First-principles data

monoclinic Cu4Na2S3 (C2/m), S-site As (site 1 of 3), 8.33% As doping; optB88-vdW; calculated HOMO-LUMO energy gap ΔE_HL 0.000 eV
trigonal Sn5Si7 (P3m1), neutral vacant Sn site (site 5 of 5), 36-atom simulation cell; DFT-PBE; calculated HOMO-LUMO energy gap ΔE_HL 0.000 eV